compound  space group  system  functional  remark  result
H-type lanthanum disilicate  P-1  Cl_O center, Wyckoff position 2i (0.06, 0.98, 0.15)  HSE06  -  (+/-) defect level above the top of the valence band 4.79 eV; (+/-) defect level below the bottom of the conduction band 2.09 eV
Ag₂CdZn₃Ga₂S₈  P1  v_Ag center, 1a site at (0, 0, 0)  r2SCAN with HSE06 band edges  further charges may be stable  (0/-) defect level above the top of the valence band 0.30 eV; (0/-) defect level below the bottom of the conduction band 2.36 eV
MgAl2SiN4  I-42m  Be on Al's site  r2SCAN with HSE06 band edges  further charges may be stable  (0/-) defect level above the top of the valence band 1.22 eV; (0/-) defect level below the bottom of the conduction band 3.26 eV
strontium nitride fluoride (Sr₂NF)  Fd-3m  S_F center  r2SCAN with HSE06 band edges  further charges may be stable  (0/-) defect level above the top of the valence band 0.79 eV; (0/-) defect level below the bottom of the conduction band 1.66 eV